{"formula": "Sn6GeSi9", "sg": "Cm", "case": "B substituting for Si (site 8 of 9), 1 in 27", "xc": "r²SCAN+rVV10", "substitution energy [eV]": 1.21}
{"formula": "tetragonal Pt5Co3Fe2", "sg": "No. 123", "xc": "r²SCAN", "density of states within about 0.2 eV of the Fermi level [states/eV per atom]": 0.681, "spin polarisation near the Fermi level [%]": -58.25, "largest spin moment on one atom [μB]": 3.266}
{"formula": "trigonal PtPdCa2O6", "sg": "No. 149", "xc": "r²SCAN", "volume [Å³ per atom]": 13.6}
{"formula": "trigonal Al2B2P3As", "sg": "No. 156", "case": "(11-20) surface, slab thickness = 7.0 Å", "xc": "HSE", "calculated smallest direct gap [eV]": 1.860}
{"formula": "cubic RuTaLiSi", "sg": "No. 216", "xc": "r²SCAN-L", "electron effective mass [electron masses]": 0.37}
{"formula": "trigonal In3NiPd", "sg": "No. 164", "case": "(11-20) surface, slab thickness = 6.7 Å", "xc": "HSE12s", "calculated band gap [eV]": 0.00}
{"formula": "Cr3Si-type AlNb3", "case": "Sb dopant on an Al site, substituted fraction x = 1/8", "xc": "HSE", "substitution energy [eV]": -0.65}
{"formula": "orthorhombic Na2CsF3", "sg": "No. 71", "case": "(0 1 0) surface, slab thickness = 4.6 Å", "xc": "r²SCAN+SOC", "surface energy [J/m²]": 0.32}
{"formula": "orthorhombic ordered GaP0.5As0.5", "sg": "No. 26", "xc": "HSE", "density [g/cm³]": 4.715, "mean distance to the nearest neighbour [Å]": 2.388, "lattice constant a [Å]": 3.929, "lattice constant b [Å]": 6.803, "lattice constant c [Å]": 6.466, "mean distance from As to its 4 nearest neighbours [Å]": 2.448}
{"formula": "stannite-type SnZnCu2S4", "case": "Ti dopant on a Sn site, substituted fraction x = 1/5", "xc": "HSE", "calculated widest gap near the Fermi level [eV]": 1.597, "calculated gap between filled and empty levels [eV]": 1.597}
{"formula": "cubic Ni4Ru3FeNb4Mg4", "sg": "No. 215", "xc": "BEEF-vdW", "formation energy [eV per atom]": -0.15}
{"formula": "ZrTiFe2", "sg": "P4/mmm", "xc": "PET-OMat-S (machine-learned potential)", "shear modulus (Hill average) [GPa]": 72.96, "Young's modulus (Hill average) [GPa]": 190.1, "elastic constant C11 [GPa]": 297.5, "elastic constant C12 [GPa]": 80.74, "elastic constant C13 [GPa]": 96.88, "elastic constant C33 [GPa]": 301.8}